DFT results

Ge₂Mg₃O₆Zn in Pm, monoclinic by rVV10 -> lowest zone-centre optic mode frequency (negative when imaginary) -202.0 cm^-1
MnRh in Pm3̄m, cubic, +2.4% biaxial strain parallel to (110) by HSE06 -> lowest zone-centre optic mode frequency (negative when imaginary) 188.3 cm^-1
As₃Mg₂PPbSn in P1, triclinic by r2SCAN -> lowest zone-centre optic mode frequency (negative when imaginary) 59.71 cm^-1
AsB₂P in I4̄2d, tetragonal, -4.5% uniaxial strain parallel to [110] by PBEsol -> lowest zone-centre optic mode frequency (negative when imaginary) 211.4 cm^-1